formula	symmetry	case	theory	remark	surface energy [J/m²]
CaMnAsH	P4/nmm	(100) surface, 3.8 Å film	DFT-LDA	doubtful: it includes the strain energy of another functional's geometry	1.39
(112̄0)-oriented Ga₂In₃P₂Sb₃ surface	No. 160	film thickness 6.5 Å	GGA-PBEsol	-	0.48